Simulation summary

Q: What does PET-OMat-S+D3(BJ) (machine-learned potential) give for a neutral Te vacancy (site 1 of 3) in monoclinic Cd2Zn4S3Te3 in Cm (36-atom host supercell, chemical potentials taken from the elemental phases)?
A: The defect formation energy is 2.54 eV.

Q: What does MACE-MPA-0 (machine-learned potential) give for the (100) surface plane of tetragonal ScAu2 intermetallic in I4/mmm (t_film = 3.5 Å)?
A: The surface energy is 1.23 J m⁻².

Q: What does PBE0@PBE give for the (010) surface of GaAl2P3 in Imm2 (5.8 Å film)?
A: The computed minimum direct band gap is 2.104 eV.

Task: estimate the DFT (LDA) result for the (11-20) surface plane of rhombohedral AgTaO3 (silver tantalate) in R-3c (t_film = 8.2 Å).
Answer: electron affinity (EA) 4.53 eV

Q: What does LAK give for rhombohedral MgCdSSe(11-20) surface in R3m (t_film = 8.3 Å) (remark: doubtful: it includes the strain energy of another functional's geometry)?
A: The surface energy is 0.55 J m⁻².

Q: What does DFT-PBEsol give for Rb incorporated on the Sr sublattice in tetragonal SrAu2O4 (strontium gold oxide) in I4_1/a (site fraction 1/4)?
A: The net magnetic moment of the simulation cell (spin only) is 0.999 Bohr magnetons and the maximum local spin moment is 0.064 Bohr magnetons.

Task: estimate the DFT-PBE result for Ge incorporated on the Si sublattice in orthorhombic TiSi (titanium monosilicide) in Cmmm (6.25% Ge doping).
Answer: electronic DOS in a window of about ±0.4 eV centered on the Fermi energy 0.626 states/eV per atom

Task: estimate the DFT-PBE result for the (11-20) surface of In4AlP5 in R3m (4.1 Å film).
Answer: electron affinity (EA) 3.61 eV

Task: estimate the DFT-PBEsol result for rhombohedral ordered GaP0.5Sb0.5 in R3m.
Answer: electronic DOS in a window of about ±0.4 eV centered on the Fermi energy 0.064 states/eV per atom

Q: What does DFT-PBEsol give for trigonal Hg3Mg3Se5S in P31m?
A: The atomic volume is 27.0 Å^3/atom.

Task: estimate the DFT-PBEsol result for In incorporated on the Cd sublattice in tetragonal KCdSb (potassium cadmium antimonide) in P4/nmm (site fraction 1/8).
Answer: energy of substitution 0.17 eV

Task: estimate the DFT-r2SCAN result for Al5CuNi4 in C2/m.
Answer: electronic DOS in a window of about ±0.4 eV centered on the Fermi energy 0.372 states/eV per atom

Q: What does DFT-r2SCAN give for orthorhombic VSnO4 (vanadium tin oxide) in Cmmm?
A: The magnetic moment per atom is 0.17 μ_B/atom.

Task: estimate the rev-vdW-DF2 result for a neutral Te vacancy in tetragonal ferrous telluride in P4/nmm (supercell of 32 atoms, under tellurium-rich conditions).
Answer: defect formation energy 2.37 eV

Task: estimate the DFT-HSE06 result for the (100) surface of MnSeO3 in Pnma (12.0 Å film) (remark: not the ground state).
Answer: maximum local spin moment 4.604 Bohr magnetons

Task: estimate the DFT-PBEsol result for N incorporated on the S sublattice (next to 1 Hg and 3 Mg) in rhombohedral ordered Mg0.5Hg0.5S in R3m (12.5% N doping, in-plane biaxial strain of +1.5%, (0001) orientation (pseudocubic {111})).
Answer: cell parameter a 4.158 Å, lattice constant c 18.84 Å, average nearest-neighbor distance at the 4-coordinate dopant site 2.117 Å and per-atom volume change ΔV/V_0 -3.382 %

Q: What does MACE-MPA-0 (machine-learned potential) give for the (11-20) surface of InAlNSb in P3m1 (3.9 Å film)?
A: The surface energy is 0.26 J m⁻².

Task: estimate the HSE06@PBE result for orthorhombic NaGe2N3(110) surface in Cmc2_1 (t_film = 15.1 Å).
Answer: ionization potential (IP) 5.54 eV

Task: estimate the DFT-PBEsol result for a (11-20)-oriented film of Na2HCl (~7 Å thick ({110} of the parent cubic lattice), outermost Cl replaced by Br).
Answer: ionization potential (IP) 5.00 eV

Q: What does r2SCAN+rVV10 give for the (11-20) surface of NbSi3C4 in R3m (7.8 Å film) (remark: doubtful: it includes the strain energy of another functional's geometry)?
A: The surface energy is 2.54 J m⁻².

Q: What does DFT (LDA) give for trigonal ScCu2InO4 (scandium copper indium oxide) in P-3m1?
A: The wavenumber of the lowest-lying optical phonon at the Brillouin zone centre (negative if imaginary) is 45.41 cm-1.

Task: estimate the DFT-r2SCAN result for the (10-10) surface plane of trigonal PdCo2Si6 (palladium cobalt silicide) in P-3m1 (t_film = 13.1 Å).
Answer: computed band-gap energy 0.00 eV

Task: estimate the rVV10 result for I incorporated on the Te sublattice in hexagonal WVSe2Te2 in P-6m2 (site fraction 1/8).
Answer: electronic DOS in a window of about ±0.4 eV centered on the Fermi energy 0.316 states/eV per atom, spin polarization around the Fermi energy -35.46 %, net magnetic moment of the simulation cell (spin only) 2.996 Bohr magnetons and maximum local spin moment 0.713 Bohr magnetons

Q: What does DFT-PBEsol give for rhombohedral BaSrNF in R3m?
A: The elastic stiffness c33 is 76.84 GPa, the elastic stiffness c44 is 14.39 GPa, the Voigt-Reuss-Hill Poisson ratio ν_VRH is 0.313, the polycrystalline longitudinal sound velocity is 4.070 km s⁻¹, the transverse sound velocity v_t of the polycrystalline aggregate is 2.122 km s⁻¹ and the θ_D^el is 258.6 K.

Q: What does r2SCANh give for Ag incorporated on the Si sublattice in orthorhombic TiSiO4 (titanium orthosilicate) in Cmmm (site fraction 1/4) (remark: doubtful)?
A: The net magnetic moment of the simulation cell (spin only) is 0.000 Bohr magnetons and the maximum local spin moment is 0.000 Bohr magnetons.

Task: estimate the DFT-PBE result for rhombohedral Y2Pt2SiTe in R3m.
Answer: electronic DOS in a window of about ±0.4 eV centered on the Fermi energy 0.092 states/eV per atom

Q: What does DFT-PBE give for bcc elemental iron(111) surface in Im-3m (t_film = 7.2 Å)?
A: The magnetic moment per atom is 2.53 μ_B/atom.

Task: estimate the PBE+D3(BJ)-ATM result for Sn substituting for As in SrAuAs in Cmcm (under +3% of biaxial strain in the (10-10) plane (on the ordered crystal's own axes), 1 in 8) (remark: doubtful: it includes the strain energy of another functional's geometry).
Answer: energy of substitution 0.51 eV

Q: What does PET-OMat-S (machine-learned potential) give for rhombohedral Na2TaNbS6 (sodium tantalum niobium sulfide) in R3?
A: The G_H is 13.82 GPa, the Hill-averaged Young's modulus is 36.68 GPa, the elastic stiffness c11 is 75.99 GPa, the elastic stiffness c12 is 36.59 GPa, the elastic stiffness c13 is 20.03 GPa and the elastic stiffness c33 is 38.74 GPa.

Task: estimate the PBE+D3(BJ) result for the (110) surface plane of cubic Ba2AgSb (barium silver antimonide) in Fm-3m (t_film = 8.9 Å).
Answer: surface energy 0.74 J m⁻²

Q: What does DFT-PBEsol give for a neutral Mg vacancy in normal spinel magnesium indate (28-atom host supercell, chemical potentials taken from the elemental phases)?
A: The defect formation energy is 9.03 eV.

Task: estimate the DFT-PBEsol result for neutral interstitial vanadium in cubic V (vanadium metal) in Im-3m (32-atom simulation cell).
Answer: electronic DOS in a window of about ±0.4 eV centered on the Fermi energy 1.318 states/eV per atom